Computed values

4H-silicon carbide, O_C–Ge_Si center, 4H polytype, charge +1, spin 1/2, on the hexagonal site of C and the quasi-cubic site of Si, about Cs symmetry, nucleus: C with 3 Si at 1.87 to 1.88 Å and 1 Ge at 1.93 Å, 1.93 Å from the atom with the most spin, mean of 2 alike by r2SCAN on HSE06 geometries (remark: in a test radical the isotropic part was over 25% off the all-electron value) => isotropic ¹³C hyperfine coupling constant 11.2 MHz, ¹³C anisotropic hyperfine parameter b (A∥ = a + 2b) 4.04 MHz